[PET-OMat-S (machine-learned potential)] ordered PtSi₀.₂₅Ge₀.₇₅ (space group #6): wavenumber of the lowest-lying optical phonon at the Brillouin zone centre (negative if imaginary) = 13.80 cm^-1
[GFN1-xTB (tight binding)] ordered Sn₀.₆₂₅Si₀.₃₇₅ (space group #156): wavenumber of the lowest-lying optical phonon at the Brillouin zone centre (negative if imaginary) = 16.91 cm^-1
[PBE] ScGaN2 (space group P-4m2): wavenumber of the lowest-lying optical phonon at the Brillouin zone centre (negative if imaginary) = 194.3 cm^-1
[PET-MAD-S 1.6+D3(BJ) (machine-learned potential)] AuBiCl4 (space group C2/m): wavenumber of the lowest-lying optical phonon at the Brillouin zone centre (negative if imaginary) = -139.7 cm^-1
[PET-OMat-S (machine-learned potential)] Co₂Ni₂SiGe (space group #6): wavenumber of the lowest-lying optical phonon at the Brillouin zone centre (negative if imaginary) = 106.2 cm^-1
[PBE] MgZn2S2Se (space group P3m1), +3% biaxial strain in the (0001) plane, other dimensions held: wavenumber of the lowest-lying optical phonon at the Brillouin zone centre (negative if imaginary) = 53.57 cm^-1, ⟨ε_∞⟩ = 5.737, directionally averaged long-wavelength refractive index = 2.395
[PBE] zinc-blende aluminum nitride, (110) in-plane biaxial strain of +1.6%: wavenumber of the lowest-lying optical phonon at the Brillouin zone centre (negative if imaginary) = 601.7 cm^-1, ⟨ε_∞⟩ = 4.675, directionally averaged long-wavelength refractive index = 2.162 [observed: unstrained AlN (wurtzite, P63mc): refractive index 2.2 (300 K); unstrained AlN (zinc blende, F-43m): electronic permittivity 4.2]
[r2SCAN] wurtzite mercury telluride: wavenumber of the lowest-lying optical phonon at the Brillouin zone centre (negative if imaginary) = 17.06 cm^-1
[PBEsol] palladium calcium selenide (Pd₅CaSe) (space group #123): wavenumber of the lowest-lying optical phonon at the Brillouin zone centre (negative if imaginary) = 87.89 cm^-1
[PET-OMAD-S (machine-learned potential)] Cs2Sn2Cl5Br (space group Cmmm): wavenumber of the lowest-lying optical phonon at the Brillouin zone centre (negative if imaginary) = -29.82 cm^-1
[PET-OMat-S (machine-learned potential)] lead bismuth telluride (PbBi₂Te₄) (space group #119): wavenumber of the lowest-lying optical phonon at the Brillouin zone centre (negative if imaginary) = -78.27 cm^-1
[PET-OMAD-S (machine-learned potential)] V-W compound VW₃ (space group #65), (010) in-plane biaxial strain of +1.6%: wavenumber of the lowest-lying optical phonon at the Brillouin zone centre (negative if imaginary) = 87.19 cm^-1